[GAM] Al4N3P (#8): V/N = 12.8 Å³ per atom
[PET-OMat-S (machine-learned potential)] Ga2AlB2As5 (R3m): V/N = 19.6 Å³ per atom